Computed values

With r2SCAN+rVV10, we obtain for a surface F atom (bonded to Si; 0.9 Å below the surface's top heavy atom; one of 7 alike) of α-quartz SiO2(0001) with 9.7 F per nm² a bond distance R(F–Si) of 1.57 angstrom. Calculations on an O atom (bonded to 3 Ga at 1.82 to 2.03 Å) in amorphous In-Ga oxide (In:Ga = 1:2) (defect-free, quenched sample 1) with LAK on r2SCAN geometries (remark: such values missed their lab check; a learned potential made the glass) yield a ¹⁷O C_Q of 4.90 MHz.